Mg$_2$Al$_2$Se$_4$S [P3m1, No. 156], carriers: holes by a model fitted to full electron-phonon transport (PBEsol, on bands fitted to HSE06's, with spin-orbit coupling) -> p-type PF_max (averaged over directions, model fitted to full electron-phonon matrix elements) 2.0 μW/(cm K²)
Ag$_2$Cu$_2$TiS$_4$ [I$\bar{4}$2m, No. 121] by a model fitted to full electron-phonon transport (PBEsol, on bands fitted to HSE06's, with spin-orbit coupling) (remark: not converged) -> p-type PF_max (averaged over directions, model fitted to full electron-phonon matrix elements) 22 μW/(cm K²), n-type PF_max (averaged over directions, model fitted to full electron-phonon matrix elements) 23 μW/(cm K²)
chalcopyrite NaPN$_2$ by a model fitted to full electron-phonon transport (PBEsol, on bands fitted to HSE06's) -> p-type PF_max (averaged over directions, model fitted to full electron-phonon matrix elements) 17 μW/(cm K²)